Simulation summary

Crystal & Space group & Case & Functional & Remark & Substitution energy [eV] \\
\hline
BaSi2 & P6/mmm & Pd_Si center, 1 in 24 & r2SCAN-L & doubtful: it includes the strain energy of another functional's geometry & -2.1 \\
TeO3 & R-3c & Rh substituting for Te, 1 in 8 & hybrid DFT (HSE06) & doubtful: it includes the strain energy of another functional's geometry & 4.0 \\